Calculated properties

We ran r²SCAN+rVV10 on PCl3 adsorbed on Si(100)-2×1:Cl, with a single Cl on every dimer atom (1.18 nm² of surface per supercell) and found that its difference in cell dipole moment, after minus before adsorption (positive if its positive end points outward) is -0.15 e Å, its zero-point vibrational energy correction to E<sub>ads</sub> is 0.01 eV and its ΔS<sub>ads</sub>^harm at 250 °C, 1 bar is -148 J/(mol K).
We ran HSE06 (relaxed in HSE06) on interstitial H in a non-crystalline In-Ga-Zn mixed oxide (In:Ga:Zn = 1:3:6 by moles of metal) (independent structural model 2 with 154 atoms) (remark: a learned potential made the glass; not checked against measurements; the RPA puts such levels lower in energy) and found that its depth of the (+1/-1) level below the conduction band edge with each charge state at its most stable site and only the hydride counted at -1 is -0.61 eV and its CTL (+1/-1) depth from the CBM, most stable site at each charge is -0.38 eV.
We ran ωB97M-V//r²SCAN+rVV10 on dimethylbis(methylcyclopentadienyl)hafnium adsorbed on amorphous SiO2 with 4.1 OH per nm² (1.45 nm² cell) (remark: not checked against measurements; one patch of a glass that a learned potential made; the slab has a lower form) and found that its molecular adsorption energy (negative if bound) is -1.11 eV.
When P substituting for Rh at the Σ3 (112)[1-10] symmetric tilt grain boundary in CsCl-type RhAl (one solute atom per 0.87 nm²) is calculated with DFT-PBEsol (remark: not checked against measurements), the Rice-Wang change in work of separation per solute atom, solute at its most stable site on either fracture surface (negative if embrittling) is -2.71 eV.
We ran DFT (r2SCAN) on N_i at the (101) twin in C54 TiSi<sub>2</sub> (1 solute atom per 0.80 nm², axes chosen with a < b < c) (remark: not checked against measurements; the host has moments that may be an artifact) and found that its Rice-Wang change in work of separation per solute atom, solute at its most stable site on either fracture surface (negative if embrittling) is -2.04 eV, its Δ(2γ_int), solute at its most stable site on either fracture surface is -0.41 J m⁻² and its E(solute at its most stable site on either fracture surface) − E(solute on an interstitial site in bulk TiSi<sub>2</sub>) is -2.50 eV.
We ran rev-vdW-DF2 on H adatoms on the Si-terminated (011) surface of PtSi (axes b < a < c) (slab area 1.58 × 10⁻¹⁴ cm² per cell) and found that its Φ at 7.6 adsorbates per nm² is 4.91 eV, its mean Bader charge per adsorbate at 7.6 per nm² is -0.44 e, its Φ at 10.1 adsorbates per nm² is 4.90 eV, its mean Bader charge per adsorbate at 10.1 per nm² is -0.35 e, its Φ at 12.7 adsorbates per nm² is 4.80 eV and its mean Bader charge per adsorbate at 12.7 per nm² is -0.29 e.
We ran LAK on r²SCAN geometries on an In atom (bonded to 5 O; 3.27 Å from the defect) at an O vacancy holding two H (charge +2; as one H on metal and a hydroxyl; the missing O was bonded to 1 In, 2 Ga and 1 Zn; nearest metals Zn at 1.8 Å, In at 2.0 Å, Ga at 2.4 Å, Ga at 2.8 Å and Ga at 3.2 Å) in a-In–Ga–Zn–O with cation ratio In:Ga:Zn = 1:2:1 (remark: such values missed their lab check, which had only other elements; a learned potential made the glass; includes a lasting rearrangement of the glass) and found that its ¹¹⁵In NMR quadrupolar coupling parameter C_Q is 162 MHz.
When Sn on Ga's site in ZnInGaO4 (R3m) (ordered model, charge +1, no free-carrier scattering, 1e20 defects/cm³, averaged over directions) is calculated with HSE06 (partly with r²SCAN force constants) + T-matrix and Boltzmann transport (remark: the same calculation in r2SCAN missed its lab check on dopants that give free carriers; the real, disordered material conducts heat much less well), the LTC at 300 K with the defect modelled solely by its mass difference ΔM is 24.5 W/(m·K).
When the etch reaction ZrF4(s) + NH3(g) → ZrF3(NH2)(g) + HF(g) of bulk ZrF<sub>4</sub> crystal (C2/c) is calculated with ωB97M-V//r²SCAN+rVV10 (remark: only r2SCAN+rVV10 has a lab check's verdict), the overall reaction energy per removed atom is 3.84 eV.
When the reaction O-H* + Hf(MeCp)2Me(OMe) → O-Hf(MeCp)2Me* + MeOH (Hf(MeCp)2Me(OMe) = methoxo(methyl)bis(methylcyclopentadienyl)hafnium) at a full inhibitor layer of acetylacetone (enol) (bound by Hacac + OH* → C5H7O2* + H2O; 3.3 per nm²), less one molecule per cell, on amorphous HfO2 with 6.7 OH per nm² (1.19 nm² cell, gas at 10 Pa) is calculated with transition-state theory on HSE06-D3(BJ)//r²SCAN+rVV10 (remark: not checked against measurements; a spectator ligand has slipped on or left its metal; a surface atom is drawn up, over an unknown barrier; one patch of a glass that a learned potential made; with estimated vibrations), the log10 of the site-normalised net rate (s⁻¹) at 150 °C, parallel reactions not considered is -21.5, the log10 of the site-normalised net rate (s⁻¹) at 250 °C, parallel reactions not considered is -18.2 and the log10 of the site-normalised net rate (s⁻¹) at 350 °C, parallel reactions not considered is -15.9.
When Ta-doped Cu Σ5 (310)[001] symmetric tilt grain boundary (fcc) (solute concentration at the boundary of 1 atom/0.81 nm²) is calculated with DFT (r2SCAN) (remark: only its sign was checked against measurements), the Rice-Wang change in work of separation per solute atom, solute at its most stable site on either fracture surface (negative if embrittling) is 0.76 eV and the Δ(2γ_int), solute at its most stable site on either fracture surface is 0.15 J m⁻².
We ran PBE0-D3(BJ) on gaseous ZnCl2(NMe3) and found that its Zn-Cl bond distance, center to ligand is 2.129 Å, its Zn-N bond distance, center to ligand is 2.111 Å, its central Zn atomic charge from intrinsic atomic orbitals is 1.37 e and its net atomic charge of the central zinc atom by Bader partitioning is 1.13 e.
We ran r²SCAN+rVV10 on one Cd atom on free-standing monolayer h-BN with a six-atom hole (one ring) (at its adsorption site) (remark: this method missed its lab check) and found that its distance of the atom from the monolayer mid-plane is 0.00 Å.
We ran hybrid DFT (HSE06) on molecular O<sub>2</sub> trapped interstitially in an amorphous In/Ga/Zn oxide, In:Ga:Zn = 1:3:2 (E<sub>F</sub> = E<sub>CBM</sub>, with respect to O<sub>2</sub>(g), site bordering a void, geometry at charge 0: spin-triplet O<sub>2</sub>, both O atoms without metal bonds) (remark: a learned potential made the glass; not checked against measurements, and a related check on crystals missed; without dispersion; one site in one model) and found that its formation energy of the defect in the 0 charge state is 0.80 eV, its formation energy of the defect in the -1 charge state is 0.37 eV and its formation energy of the defect in the -2 charge state is -0.12 eV.
We ran transition-state theory on r²SCAN+rVV10 (no better than guessing on published processes) on the initial uptake of bis(ethylcyclopentadienyl)ruthenium after the inhibitor CF3COOH (100 Pa; a layer with a one-molecule gap in each cell wherever it stays) on bare Ru(0001) versus amorphous Si3N4 with 4.3 NH2 and 4.3 NH per nm² (precursor at 10 Pa) (remark: this method missed its lab check on sticking probabilities; first steps on ideal surfaces, not a film's selectivity; one patch of a glass that a learned potential made; the slab has a lower form; this approach missed its lab check on selectivity; uptake on Si3N4 may be too high) and found that its log10 uptake rate on Ru(0001) minus log10 uptake rate on Si<sub>3</sub>N<sub>4</sub> at 150 °C is 15.8.
We ran rev-vdW-DF2 on an adlayer of NO on Mo/Si-terminated tetragonal MoSi2(110) (1.25 nm² cell) and found that its Φ at 8.8 adsorbates per nm² is 5.56 eV, its mean Bader charge per adsorbate at 8.8 per nm² is -1.10 e, its Φ at 9.6 adsorbates per nm² is 5.77 eV and its mean Bader charge per adsorbate at 9.6 per nm² is -0.94 e.